Computed values

LAK on r²SCAN geometries predicts that a Ga atom (bonded to 4 O at 1.78 to 1.90 Å) in amorphous InGaZnO4 (cooled at 270 K/ps) (defect-free, quenched sample 8) (remark: such values missed their lab check; a learned potential made the glass) has a C_Q(⁷¹Ga) of 24.8 MHz.